Computed values

compound	space group	method	remark	result
ordered Ba0.4Ca0.6O	No. 12	r²SCAN+rVV10	-	volume 16.2 Å3/atom
F3Fe	No. 17	r²SCAN+U	-	total magnetic moment per atom 0.00 μB/atom
CdAl2SnAs4	Pmn21	hybrid DFT (HSE06)	-	theoretical band-gap energy 1.49 eV
BHo2Ir6	No. 225	DFT (r2SCAN)	4f moments left out	total magnetic moment per atom 0.00 μB/atom